Simulation summary

* CrO3 [Ama2], +3% [100] uniaxial strain: r2SCAN meta-GGA (remark: doubtful) CBM effective mass 4.53 m_0
* YSc3InN5 [Cm], uniaxial ε_[010] = +3.6%, ε_⊥ = 0: DFT (PBE) CBM effective mass 0.40 m_0